First-principles data

KAg<sub>3</sub>ZnC<sub>6</sub>N<sub>6</sub> in P312, using the KAg<sub>3</sub>CdC<sub>6</sub>N<sub>6</sub> cell parameters by DFT-PBEsol (remark: doubtful: it relaxed to a cell whose proportions differ from the given one's by over 8%) => theoretical band-gap energy 2.3 eV
Si3C2Ge in Cm, +1.5% biaxial strain in the (001) plane, other dimensions held by DFT-r2SCAN => theoretical band-gap energy 0.0 eV